DFT results

Ir7NiSn4 [C2/m] | HSEsol | electronic DOS in a window of about ±0.4 eV centered on the Fermi energy: 0.421 states/eV per atom
CdZn3Se2Te2 [R3m] | PBEsol | θD^el: 221.2 K
InGa3P2As2 [Cm], (010)-oriented surface, 4.0 Å film | BLYP+D3 (remark: doubtful: it includes the strain energy of another functional's geometry) | E_surf: 0.69 J m-2
Ga3Al2N2P3 [I-4m2], neutral Ga-on-Al antisite defect, 50-atom cell | B3LYP | computed largest energy gap near the Fermi level: 1.275 eV | computed energy separation between the highest filled and lowest empty states: 1.275 eV
HfZr4TiN6 [Pm] | PBEsol+DMFT | largest paramagnetic-state d-shell local moment at long times: 0.124 μB | max. instantaneous d moment: 1.415 μB
Fe2Se3 [R-3c] | SevenNet-0 (machine-learned potential) | E_f: -0.27 eV per atom
Hf2N2O [I4/mmm], P-for-O substitution, 1 in 5 | PBEsol | computed largest energy gap near the Fermi level: 1.161 eV | computed energy separation between the highest filled and lowest empty states: 0.000 eV
IrTe5 [C2/m], (010)-oriented surface, 4.1 Å film | r2SCAN+SOC (remark: doubtful: it includes the strain energy of another functional's geometry) | E_surf: 0.33 J m-2
AmOCl [P4/nmm], (101)-oriented surface, 13.6 Å film | HSE06 | net magnetic moment μ: 2.00 μ_B/atom
ZnTe [R-3m], 2D slab, 2 layers | HISS | IP: 5.83 eV [measured: ZnTe (cubic): ionisation energy 5.76 eV (298 K, photoelectric threshold)]
Mg2GaAl2InO8 [Cm] | RS-DDH | computed band-gap energy: 5.29 eV
Ba2AlGa3O8 [P3] | HSE06 | calculated density: 4.817 g/cm^3 | mean nearest-neighbor separation: 1.948 Å | a-axis lattice constant: 5.297 Å | c: 9.062 Å | average distance d_avg from Al to the 4 nearest atoms: 1.751 Å | average distance d_avg from Ga to the 4 nearest atoms: 1.829 Å
PtPd3Te8 [C2/m], Br substituting for Te (site 2 of 3), 1 in 24 | r2SCAN | electronic DOS in a window of about ±0.4 eV centered on the Fermi energy: 0.441 states/eV per atom
MgZn5STe4Se [Pm] | B1WC | computed band-gap energy: 1.83 eV
WCo8 [I4/mmm], (001)-oriented surface, 3.5 Å film | HSEsol (remark: doubtful) | workfunction: 4.36 eV
Mo3Ag [Cmmm], neutral Ag vacancy, 36-atom cell, Mo-rich | HSE06 (remark: doubtful: it includes the strain energy of another functional's geometry) | E_f: 2.50 eV
Pt7Ag2 [P-31m], (0001)-oriented surface, 13.8 Å film | HSE06 (remark: doubtful: it includes the strain energy of another functional's geometry) | E_surf: 1.31 J m-2
ordered Ge0.5Si0.5O2 [P2221], neutral O vacancy (next to 1 Ge and 1 Si), 24-atom cell, from the pure elements | r2SCAN | E_f: 4.19 eV
HfTiZr2Se2O10 [Cm] | SevenNet-l3i5 (machine-learned potential) (remark: doubtful: it includes the strain energy of another functional's geometry) | mixing enthalpy with respect to Pm HfZrSeO5 and Pm TiZrSeO5: 6.407 meV per atom
ordered Pd5Se0.5S0.5 [P-1] | r2SCAN | θD^el: 246.6 K
Mg6IrPd2 [P-3m1], neutral Mg vacancy (next to 1 Ir, 3 Mg and 3 Pd), 36-atom cell, from the pure elements | AM05 (remark: doubtful: it includes the strain energy of another functional's geometry) | E_f: 0.69 eV
MgCdSeTe [Cc], neutral Se vacancy, 32-atom cell, from the pure elements | HSE06 | E_f: 3.57 eV
RuNiSi [Pnma], (100)-oriented surface, 8.2 Å film | LDA (remark: doubtful: it includes the strain energy of another functional's geometry) | E_surf: 2.99 J m-2
TaRu6Al5 [Cmmm], neutral Ru vacancy (next to 7 Al, 6 Ru and 1 Ta), 36-atom cell | HSEsol | electronic DOS in a window of about ±0.4 eV centered on the Fermi energy: 0.442 states/eV per atom
KBaSb [F-43m] | HSE06 (remark: doubtful) | directional harmonic mean hole mass ⟨1/mh*⟩⁻¹: 1.101 m₀
PtNi8 [I4/mmm], (100)-oriented surface, 3.7 Å film | PBEsol | mean nearest-neighbor separation: 2.344 Å | separation of the film's two opposite outermost atomic planes: 2.314 Å | closest atom–atom distance: 2.259 Å
MgAl2GeO6 [C2/c], (001)-oriented surface, 10.0 Å film | PBEsol | E_surf: 1.08 J m-2
Fe3Ga2 [R-3m], (10-11)-oriented surface, 13.5 Å film | r2SCAN | net magnetic moment μ: 1.49 μ_B/atom
ScTa4Fe5 [P4/mmm] | WC | net magnetic moment μ: 0.28 μ_B/atom
Ta2MoCo8Ni [P3m1], neutral Co vacancy (next to 12 Co, 3 Mo and 1 Ta), 36-atom cell | r2SCAN+rVV10 | electronic DOS in a window of about ±0.4 eV centered on the Fermi energy: 1.071 states/eV per atom | spin polarization ratio near the Fermi energy: -16.67 % | total magnetization of the cell: 37.76 μB | maximum spin magnetic moment on a single atom: 1.776 μB
W2C [P-31m], Au substituting for W, 1 in 18 | N12 | electronic DOS in a window of about ±0.4 eV centered on the Fermi energy: 0.496 states/eV per atom
Ca2MgCo2 [C2/m] | PBEsol | longitudinal acoustic velocity (polycrystalline average): 4.870 km s⁻¹ | speed of sound (shear waves, polycrystal): 2.527 km s⁻¹ | θD^el: 311.0 K